DFT results

When a (10-10) thin film of CdSe (cadmium selenide) (about 11 Å thick) is calculated with PBEsol, the valence band maximum below the vacuum level is 5.7 eV.